Calculated properties

We ran r²SCAN+rVV10 on a single Pd atom adsorbed at the B step edge (triangular microfacet) of Zn(0001) (remark: this method missed its lab check on metal adatoms; probably depends on the cell's size; one such structure, met by chance) and found that its Ead from the free atom, after surface incorporation or rearrangement is -4.899 eV. When the polar Pca2₁ phase of ZrO2 with 12.5 cat.% Gd and compensating vacancies on 3.12% of O sites (on a (111) polar-phase template at 0% epitaxial strain, in its own energetically favored orientation, one Zr28Gd4O62 quasirandom configuration) is calculated with HSE06 on r²SCAN+rVV10 geometries (remark: not checked against measurements; a more distorted form of the stress-free polar phase is lower; 4f levels left out), the highest occupied level relative to that of the polar Pca2_1 film, aligned at the anions is 0.00 eV and the conduction band minimum relative to that of the polar Pca21 film (aligned at the anions) is 0.00 eV. We ran TASK on interstitial H near the interface of HfO2 on GaAs(110) (1.9 Å into the GaAs from interface 2, the lower (110) face of GaAs against HfO2, bonded to 1 As + 1 Ga at charge +1, bonded to 1 Ga at charge -1) (remark: one site in one model; includes a wider rearrangement of the stack; not converged with the cell's size; its depth differs with its charge; the same calculation in HSE06 missed its lab check) and found that its spacing of the (q/q−1) and (q+1/q) charge transition levels, U_eff = ε(q/q−1) − ε(q+1/q), at q = 0 is -1.21 eV. When vacancy-assisted Mn migration in NbC (Fm-3m, cubic) (substituting for Nb, as a complex with a vacant Nb site) is calculated with RPBE on r²SCAN geometries, the magnetic moment of Mn in the lowest-energy state is 2.60 μB. We ran DFT-r2SCAN on an NbOI2-type monolayer of TaOClBr (Cl above, Br below) (relaxed from a polar start) (remark: not checked against measurements; it has no polar well) and found that its computed Eg is 1.18 eV. When a Ga atom (bonded to 4 O; to 5 O without the defect; 3.00 Å from the defect) at interstitial H (charge -1; as a hydroxyl; nearest metals Ga at 2.4 Å, In at 2.7 Å, Ga at 2.8 Å, Ga at 3.0 Å and Ga at 3.0 Å) in amorphous In-Ga-Zn-O (In:Ga:Zn = 3:2:1) is calculated with LAK on r²SCAN geometries (remark: such values missed their lab check; a learned potential made the glass; metals trap two of the electrons, and in HSE06 such forms are almost never as stable as charge +1), the ⁷¹Ga quadrupolar coupling constant C_Q is 23.5 MHz. We ran B3LYP-D4/C-PCM on the second transition state in the aqueous cleavage of the Zr-O bond of ZrF3-OZr(OH)3 (a cluster model of ZrO2) by H2O2 (keeping its O-O bond) (3 further explicit waters, etchant at 1 mol/L, a path on which the metal first binds the new group; at this point: H transfer) and found that its imaginary frequency magnitude is 527 cm⁻¹. When a Zn atom (bonded to 5 O at 1.94 to 2.23 Å) in amorphous In-Ga-Zn-O (In:Ga:Zn = 1:2:1) (undefected host, quenched structure no. 5) is calculated with r²SCAN with semicore states (remark: such values missed their lab check; a learned potential made the glass), the ⁶⁷Zn NQCC (C_Q) is -13.8 MHz. When the product complex of the gas-phase ligand exchange TaH(CH3)3Cl + SiH4 → TaH2(CH3)3 + SiH3Cl (singlet) is calculated with ωB97M-V//ωB97X-D3(BJ) (remark: not checked against measurements), the enthalpy minus the summed enthalpies of the isolated reactants, all at 298 K is 22.2 kJ/mol. When the Al_Ge-S_Ge complex in Ge-I (N↑ − N↓ equivalent to 1 μB at q = 0 and 0 μB at q = -1) is calculated with DD-r²SCAN (remark: it has rearranged away from the named sites; one vibration describes it poorly; from an extrapolated curve; such barriers missed their lab check, and real ones can be far lower), the classical thermal barrier for hole capture from the 1D configuration-coordinate model, starting charge state -1 is 0.00 eV. We ran r²SCAN on r²SCAN+rVV10 geometries on a surface O atom (bonded to 2 Ga, and to C of the adsorbate; 0.9 Å above the adsorbate-free surface's top heavy atom) beside intact adsorbed acetic acid on bare β-Ga2O3(010) (coverage 0.73 per nm²) (remark: the surface is metastable, as it has a lower form; at best metastable, as a reacted form is lower; a bond of the surface opens) and found that its ground-state q_Bader(O) is -1.16 e and its Bader charge of O with the core hole (hole charge included) is -0.71 e. We ran optB88-vdW//rev-vdW-DF2 on the reaction SiHCl3* → SiCl3* + H* on Co/Si-terminated CoSi(100) precovered with 8.5 Cl per nm² (1.17 nm² cell) (remark: the same calculation in rev-vdW-DF2 missed its lab check on clean surfaces' barriers; the layer rearranges into a higher form than its reference, and a lower one may exist; any barrier to entering the layer is left out) and found that its apparent activation energy relative to the gas-phase reactant is 2.00 eV. We ran r²SCAN+rVV10 on the CF4/InP(110) adsorption system with a bare substrate (not dissociated, surface concentration 0.68E14 cm-2) and found that its adsorbate net charge from Bader analysis is -0.04 e and its vacuum level shift upon adsorption is -0.12 eV. We ran DD-r²SCAN on Sr on Zr's site next to a vacancy of O in monoclinic ZrO2 (P21/c) (in its lowest form at each charge) (remark: not checked against measurements) and found that its P_min (q = 0), lowest principal value of the elastic dipole tensor Pij (P > 0 for expansion) is 7.3 eV, its median of the three elastic dipole tensor eigenvalues for the defect with charge 0 (positive when the crystal tends to expand) is 10.1 eV and its highest principal component of the elastic dipole tensor, P_max (charge state 0, positive for expansion of the host) is 15.4 eV. When the gas-phase protonolysis TS for RhClF5 + HCl → RhCl2F4 + HF (quartet path) is calculated with ωB97X-D3(BJ), the forming H–F bond length is 0.94 Å and the Mayer bond order of the forming H-F bond is 0.93. We ran r²SCAN+rVV10 on a surface O atom (bonded to H and Zn, and to In of the adsorbate; donating an H bond to O; 0.5 Å above the adsorbate-free surface's top heavy atom) beside the adsorbed product of the step O-InMe(dmp)* + H2O → O-In(OH)(dmp)* + CH4 (earlier: InMe2(dmp) binds at O-H and loses Me as CH4; dmp = 3-dimethylaminopropyl) on hydroxylated wurtzite ZnO(0001), with 5.6 bridging OH per nm² (coverage 0.92 per nm²) (remark: the slab has an unscreened polarization field; the product may have lower forms) and found that its oxygen–hydrogen bond length is 0.98 Å, its oxygen–zinc bond length is 1.97 Å, its O–In(ads) bond length is 2.11 Å and its H···O distance as donor D in D–H···O is 1.84 Å. When H elimination from adsorbed Si3H8 to adsorbed SiH3SiH2SiH2 on Si-terminated IrSi(011) (lattice axes b < a < c) carrying 8.9 Cl/nm² (supercell area of 1.57 nm²) is calculated with harmonic transition-state theory on optB88-vdW//rev-vdW-DF2 (remark: the same calculation in rev-vdW-DF2 missed its lab check on clean surfaces' barriers; the saddle has no imaginary mode on a rigid slab; any barrier to entering the layer is left out; DFT didn't follow the whole path), the log10 of the reactive sticking coefficient at 300 °C, neglecting site blocking by the layer is -4.4. We ran LAK on r²SCAN geometries on an O atom (neighbours Ga at 2.01 Å (which has 4 O), Zn at 2.07 Å (4 O), In at 2.18 Å (4 O), In at 2.25 Å (6 O); 1.93 Å from the defect) at an O vacancy with one H 4.2 Å away (charge -1; as H on metal; the missing O was bonded to 2 In and 2 Ga; the metals nearest to the vacant site are In at 1.6 Å, Zn at 1.8 Å, Ga at 1.9 Å, Ga at 3.1 Å and Ga at 3.6 Å) in amorphous In-Ga-Zn-O (In:Ga:Zn = 2:3:1) (remark: such values missed their lab check; a learned potential made the glass; it may ionize in a larger cell; metals trap two of the electrons, and in HSE06 such forms are almost never as stable as charge +1) and found that its ¹⁷O C_Q is 2.37 MHz and its electric field gradient asymmetry parameter is 0.23. We ran HSE06 on r²SCAN+rVV10 geometries on t-phase HfO2 (space group P42/nmc) with 3.12 cation% Y and 3.12 cation% P (fully relaxed, single Hf30YPO64 SQS) (remark: not checked against measurements) and found that its computed Eg (counting any defect levels) is 6.25 eV. When the Li_Ga-Sc_Ga complex in wurtzite GaN (charge -1, spin 1/2, about C1 symmetry, nucleus: Ga with 4 N at 1.92 to 1.95 Å, 1.95 Å from the atom with the most spin) is calculated with DFT-HSE06 (remark: the isotropic part lacks core polarization), the A_iso(⁶⁹Ga) is -93.4 MHz and the ⁶⁹Ga anisotropic hyperfine parameter b (A∥ = a + 2b) is 2.75 MHz. We ran r²SCAN+rVV10 on P42/nmc-phase ZrO2 whose cation sites are 6.25% Ca and whose O sites are 3.12% vacant, the vacancies compensating the dopant (on a (111) polar-phase template at 0% epitaxial strain, in its own energetically favored orientation, one Zr30Ca2O62 quasirandom configuration) (remark: not checked against measurements) and found that its min(apc, bpc, cpc) is 5.115 Å, its middle pseudocubic lattice parameter is 5.123 Å and its pseudocubic long-axis length is 5.162 Å. We ran ωB97X-D3(BJ) on the transition state of the gas-phase abstraction Si(CH3)3(N(CH3)2) + NH2 → Si(CH3)3(N(CH2)(CH3)) + NH3 (on the doublet surface) and found that its breaking C–H bond length is 1.23 Å, its MBO of the breaking C–H bond is 0.69, its forming N–H bond length is 1.45 Å and its Mayer bond order of the forming N-H bond is 0.36. We ran DFT-r2SCAN on bulk CdTe (F-43m) in which 6.25% of the tellurium sites are occupied by iodine (impurity density 9.0×10²⁰ cm⁻³) (ordered neutral dopants, r2SCAN+rVV10 lattice parameters of the pristine host, spin-orbit coupling neglected) (remark: not checked against measurements; the sampled k-points may miss some valleys) and found that its Fermi energy measured from the bottom of the conduction band in the dopant-free host with as many added electrons and a uniform neutralizing background is 1.143 eV. We ran r²SCAN + T-matrix and Boltzmann transport on B_Si in beta-Si3N4 (neutral defect, S = 1/2, directionally averaged) (remark: this method missed its lab check; leaves out scattering by the defect's spin or reorientation; this method makes the pure crystal's conductivity far too high; a defect's relative effect may be much too large) and found that its concentration of defects at which the phonon thermal conductivity at 300 K falls by 10% is 2.4e+19 per cm³ and its concentration of defects at which the phonon thermal conductivity at 300 K falls by 50% is 4.4e+20 per cm³.